a short-circuited metal-insulator-metal stack of Ir(110), tetragonal P42/nmc HfO₂(100) and Ir(110) (thickness 8 cation planes, lattice fixed to that of the polar phase, pseudocubic notation, in-plane fourfold axis along the long axis of the polar phase, fcc Ir electrodes matched to the film, abrupt single-domain) was studied in PBEsol on r2SCAN+rVV10 geometries (remark: not checked against measurements), where its total energy referenced to the corresponding polar-phase capacitor equals 68 meV per formula unit and its energy relative to the polar capacitor attributable to the two interfaces plus the field equals -0.14 J/m2.